DFT results

RhPt3Si8 [Pm-3m]
functional: r2SCAN meta-GGA
ρ: 8.07 g/cc
decomposition energy (negative if stable): 38 meV/atom
crystal binding energy relative to isolated atoms: 5.45 eV per atom
N(E_F): 0.16 per eV per atom

monoclinic Fe2Co13 [C2/m, monoclinic], (110) surface
functional: r2SCAN meta-GGA
surface energy γ: 2.7 J m⁻²

monoclinic BiSbTe3 [P2/m, monoclinic]
functional: HSE06 with spin-orbit coupling
theoretical E_gap: 0.1 eV

tetragonal Lu2Au2Sn [P4/mbm, tetragonal], (210) surface
functional: r2SCAN meta-GGA
surface energy γ: 1.2 J m⁻²

orthorhombic Ca3YTe4 [Cmmm, orthorhombic]
functional: r²SCAN+rVV10
ρ: 4.84 g/cc
decomposition energy (negative if stable): 21 meV/atom
crystal binding energy relative to isolated atoms: 4.44 eV per atom
N(E_F): 0.28 per eV per atom

tetragonal KAgSe [P4/nmm, tetragonal], neutral missing Ag atom, Ag-rich conditions
functional: r²SCAN+rVV10
E_form: 0.7 eV

trigonal CaGaGeH [P3m1, trigonal]
functional: r2SCAN meta-GGA
total magnetic moment per atom: 0.0 μB/atom

PbGe4Te4Se [R3m], (10-17) surface
functional: r²SCAN+rVV10
surface energy γ: 0.4 J m⁻²